DFT results

Compound & Space group & System & Theory & Remark & Result \\
\hline
Mg$_{4}$Zr$_{3}$TiO$_{12}$ & P$\bar{1}$, triclinic & - & r2SCAN meta-GGA & - & hole eff. mass (directional harmonic avg.) 0.923 m₀ \\
Sc$_{4}$Au$_{2}$CuGa & R$\bar{3}$m, rhombohedral & - & HSE06 hybrid DFT & - & density of states within about 0.2 eV of the Fermi energy 0.472 states/eV per atom \\
La$_{4}$Y$_{4}$Sc (001) surface & I4/mmm, tetragonal & film 7.6 angstroms in thickness & r2SCAN+SOC & - & density of states within about 0.2 eV of the Fermi energy 1.922 states/eV per atom \\
Mg4Co & C2/c & (001) surface, 7.8 Å film & rMS-RPBEl & doubtful & work function 3.3 eV \\
SrScAgSeTe2 & Cmcm & (110) surface, 8.1 Å film & DFT-LDA & - & ionization potential 5.1 eV \\
NaSO$_{4}$ (001) surface & P$\bar{1}$, triclinic & film 17.3 angstroms in thickness & HSE06 hybrid DFT & - & specific surface energy 0.2 J/m² \\
EuH$_{2}$ (010) surface & Pnma, orthorhombic & film 7.3 angstroms in thickness & mBEEF & - & magnetic moment 2.3 μB per atom \\
Ga$_{3}$Al$_{3}$P$_{5}$Sb & P3m1, trigonal & Zn$_{\mathrm{Al}}$ center (site 1 of 3), 1 of 9 replaced & PET-OMat-S+D3(BJ) (machine-learned potential) & - & substitution energy E$_{sub}$ 0.4 eV \\
BaNiSn$_{2}$ (11$\bar{2}$0) surface & R$\bar{3}$m, rhombohedral & film 8.7 angstroms in thickness & DFT (PBEsol) & doubtful & density of states within about 0.2 eV of the Fermi energy 0.659 states/eV per atom \\
BaTiPt (101) surface & P4/nmm, tetragonal & film 11.6 angstroms in thickness & r2SCAN+SOC & doubtful: it includes the strain energy of another functional's geometry & specific surface energy 1.0 J/m² \\
RbHgBr$_{3}$ & C2/m, monoclinic & - & PET-OMat-S (machine-learned potential) & - & G$_{Hill}$ 3.08 GPa; Hill Young's modulus E$_{H}$ 8.07 GPa; polycrystalline Poisson's ratio ν (Hill average) 0.309; speed of sound (longitudinal, polycrystalline) 1.609 km/s; transverse sound velocity v$_{t}$ of the polycrystalline aggregate 0.847 km/s; Debye temperature from elastic constants 81.99 K \\
CeTi2O6 & P-31m & - & DFT (PBEsol) & - & hole eff. mass (directional harmonic avg.) 2.977 m₀; G$_{Hill}$ 59.01 GPa; Hill Young's modulus E$_{H}$ 159.4 GPa; elastic tensor component C$_{11}$ 303.7 GPa; elastic tensor component C$_{12}$ 154.6 GPa \\
Ba$_{6}$CaMg (100) surface & I4/mmm, tetragonal & film 9.5 angstroms in thickness & HSE06 hybrid DFT & - & density of states within about 0.2 eV of the Fermi energy 1.239 states/eV per atom \\
In$_{2}$AlSb$_{3}$ & P1, triclinic & Ge$_{\mathrm{Al}}$ center, 1 of 6 replaced & MS-PBEl & - & density of states within about 0.4 eV of the Fermi energy 0.390 states/eV per atom \\
SrMg$_{2}$InSn & I4mm, tetragonal & - & r2SCAN meta-GGA & - & cell length a 4.709 angstrom; unit cell dimension c 12.61 angstrom \\
AgCu$_{3}$In (001) surface & P$\bar{1}$, triclinic & film 18.2 angstroms in thickness & r2SCAN meta-GGA & - & work function 4.4 eV \\
HfCoNiSi$_{3}$ & R3m, rhombohedral & V$_{\mathrm{Si}}^{0}$ center (next to 3 Co and 1 Ni), 24-atom cell, chemical potentials of the pure elements & SevenNet-l3i5 (machine-learned potential) & - & formation energy 1.7 eV \\
VW$_{5}$N$_{6}$ & P$\bar{6}$m2, hexagonal & Vac$_{\mathrm{W}}^{0}$ center (site 3 of 3), simulation box of 48 atoms & DFT (PBEsol) & - & density of states within about 0.4 eV of the Fermi energy 0.407 states/eV per atom \\
rock-salt SnTe & Fm-3m & I substituting for Te, 1 in 16 & r2SCAN meta-GGA & doubtful & substitution energy E$_{sub}$ 0.6 eV \\
YAgS2 & P3m1 & neutral S-on-Ag antisite, 36-atom cell, from the pure elements & DFT (PBEsol) & doubtful: a label or description may not fit the structure that was computed & formation energy 1.4 eV \\
BaPb3Ti2Nb2O12 & I4mm & - & DFT (PBEsol) & - & density of states within about 0.4 eV of the Fermi energy 0.244 states/eV per atom; energy of mixing ΔE$_{mix}$ (reference states: Pb$_{2}$TiNbO$_{6}$ and Ba$_{2}$TiNbO$_{6}$, both in space group P4/mmm) -2.203 meV/atom \\
KLiCrO$_{4}$ (100) surface & I$\bar{4}$, tetragonal & film 13.8 angstroms in thickness & HSE06 hybrid DFT & - & specific surface energy 0.2 J/m² \\
Au$_{2}$Cu$_{13}$ (010) surface & P$\bar{1}$, triclinic & film 10.8 angstroms in thickness & DFT (PBEsol) & - & density of states within about 0.2 eV of the Fermi energy 0.299 states/eV per atom \\
MgCdSeTe (11$\bar{2}$0) surface & R3m, rhombohedral & film 6.6 angstroms in thickness & GW (G0W0 from PBEsol) & - & calculated minimum direct band gap 3.519 eV \\
As$_{2}$O$_{3}$ & P2$_{1}$, monoclinic & ultrathin sheet, 2-layer & MACE-MPA-0+D3(BJ) (machine-learned potential) & - & cleavage energy E$_{cl}$ 0.4 J/m² \\
ZrSnO$_{4}$ (110) surface & C2/c, monoclinic & film 9.2 angstroms in thickness & r2SCAN+rVV10 & - & EA 3.0 eV \\
Ni$_{5}$Si (010) surface & Cmmm, orthorhombic & film 20.4 angstroms in thickness & r2SCAN meta-GGA & - & density of states within about 0.2 eV of the Fermi energy 0.799 states/eV per atom; spin polarisation near the Fermi level -50.53 %; maximum spin magnetic moment on a single atom 0.456 Bohr magnetons \\
ZrSSe & P2/m, monoclinic & ultrathin sheet, layer number N = 1 & rVV10 & - & conduction-band effective mass 0.39 m₀ \\
Cd3HgSe4 & Pm & neutral Hg vacancy, 32-atom cell & BEEF-vdW & doubtful: the moment doesn't fit the electron count, so bands are partly filled on this k-mesh & net magnetic moment of the simulation cell (spin only) 1.248 Bohr magnetons; maximum spin magnetic moment on a single atom 0.141 Bohr magnetons \\
Al$_{8}$NP$_{7}$ & P$\bar{4}$m2, tetragonal & O$_{\mathrm{i}}^{0}$ center, simulation box of 64 atoms & evGW0@r2SCAN & - & calculated max. energy gap near E$_{F}$ 1.901 eV; calculated electronic gap between occupied and empty levels 1.901 eV \\
W3Mo & P4/nmm & - & r2SCAN meta-GGA & - & formation enthalpy 0.0 eV/atom \\
PdAu$_{3}$In$_{3}$Sn$_{3}$ & P3m1, trigonal & Sn$_{\mathrm{Au}}^{0}$ center (next to 1 Au, 1 In and 6 Sn), 30-atom cell, chemical potentials of the pure elements & DFT-LDA & doubtful: it includes the strain energy of another functional's geometry & formation energy 0.6 eV \\